Simulation summary

Task: estimate the r2SCAN+rVV10 result for barium thiosilicate (Ba₂SiS₄) (Pnma).
Answer: atomic volume 26.7 Å3/atom

Q: What does r2SCAN+rVV10 give for Ti₂Pt₂BeSi (Pmc2₁) (without spin polarization)?
A: The atomic volume is 13.9 Å3/atom.

Q: What does PBE+U give for V₂O₃F (Amm2)?
A: The atomic volume is 10.9 Å3/atom.

Q: What does DFT (r2SCAN) give for Ba₂YFe₃O₈ (P4/mmm)?
A: The atomic volume is 12.9 Å3/atom.